[ωB97M-V//r2SCAN+rVV10] MnCl2(10-14), reaction Mn* + 2 Cl* + 2 H2O(g) → Mn vacancy + Mn(OH)2(g) + 2 HCl(g) at a top Mn atom (originally bonded to 5 Cl), 1.58 nm² cell (remark: r2SCAN+rVV10 missed its lab check on which materials etch): energy change of the overall reaction per etched atom = 4.96 eV
[HSE06-D3(BJ)//r2SCAN+rVV10] α-AlF3(01-12) at its fivefold site, reaction Al* + 3 F* + 3 H2O(g) → Al vacancy + Al(OH)3(g) + 3 HF(g) at a top Al atom (originally bonded to 5 F), 1.92 nm² cell (remark: r2SCAN+rVV10 missed its lab check on which materials etch): energy change of the overall reaction per etched atom = 6.61 eV
[r2SCAN+rVV10] fluorinated (-111) facet of m-ZrO2 carrying 18.0 F per square nanometre, reaction Zr* + 4 F* + 3 Hdmae(g) → Zr vacancy + ZrF(dmae)3(g) + 3 HF(g) (dmae = 2-dimethylaminoethoxide) at a top Zr atom (originally bonded to 6 F; already out on the surface, 6.4 Å from its lattice site), in a rebuilt form of the surface, 1.33 nm² cell (remark: this method missed its lab check on which materials etch; the surface has many rebuilt forms, and lower ones may exist; the surface is metastable, as it has a lower form): energy change of the overall reaction per etched atom = 2.57 eV
[ωB97M-V//r2SCAN+rVV10] bulk LaCl3 in P63/m, etch reaction LaCl3(s) + 3 CF3COOH(g) → La(CF3COO)3(g) + 3 HCl(g) (remark: only r2SCAN+rVV10 has a lab check's verdict): energy change of the overall reaction per etched atom = 3.18 eV
[RPBE//r2SCAN+rVV10] solid Y2O3 in Ia-3, etch reaction 1/2 Y2O3(s) + 3 HCl(g) + 2 pyridine(g) → YCl3(py)2(g) + 1.5 H2O(g) (py = pyridine) (remark: only r2SCAN+rVV10 has a lab check's verdict): energy change of the overall reaction per etched atom = -1.80 eV
[rev-vdW-DF2//r2SCAN+rVV10] β-ZrF4(100) surface, reaction Zr* + 4 F* + 3 CH3COOH(g) → Zr vacancy + ZrF(CH3COO)3(g) + 3 HF(g) at a top Zr atom (originally bonded to 6 F), 1.54 nm² cell (remark: r2SCAN+rVV10 missed its lab check on which materials etch): energy change of the overall reaction per etched atom = 2.99 eV
[RPBE//r2SCAN+rVV10] solid ScF3 in Pm-3m, etch reaction ScF3(s) + CH3COOH(g) → ScF2(CH3COO)(g) + HF(g) (remark: only r2SCAN+rVV10 has a lab check's verdict): energy change of the overall reaction per etched atom = 2.19 eV
[ωB97M-V//r2SCAN+rVV10] fluorinated alpha-Al2O3(0001), 15.3 F/nm², reaction Al* + 3 F* + 2 CH3COOH(g) → Al vacancy + AlF(CH3COO)2(g) + 2 HF(g) at a top Al atom (originally bonded to 3 O and 3 F), 1.37 nm² cell (remark: r2SCAN+rVV10 missed its lab check on which materials etch): energy change of the overall reaction per etched atom = 4.24 eV
[RPBE//r2SCAN+rVV10] solid SnF4 in I4/mmm, etch reaction SnF4(s) + 4 NH3(g) → Sn(NH2)4(g) + 4 HF(g) (remark: only r2SCAN+rVV10 has a lab check's verdict): energy change of the overall reaction per etched atom = 2.58 eV
[r2SCAN+rVV10] GaF3(01-12) with one added GaF3 unit, reaction Ga* + 3 F* + SiBr4(g) → GaF2Br(g) + SiFBr3(g) at the added Ga atom (originally bonded to 6 F), 2.01 nm² cell (remark: this method missed its lab check on which materials etch): energy change of the overall reaction per etched atom = 1.88 eV